DFT results

(10-11)-oriented Pd2NiSn4 surface (space group R-3m, No. 166), slab thickness = 10.8 Å by TM (remark: doubtful: it includes the strain energy of another functional's geometry) -> surface energy 1.03 J/m2
(110)-oriented La4AgAl surface (space group P4/mmm, No. 123), slab thickness = 8.2 Å by HSE06 -> calculated band gap 0.00 eV
thortveitite-type scandium disilicate by PBEsol -> calculated band gap 4.39 eV
Ca2MgPt7P3 (space group I-4m2, No. 119), neutral Ca monovacancy, calculated in a cell of 26 atoms by r²SCAN -> density of states within about 0.4 eV of the Fermi level 0.351 states/eV per atom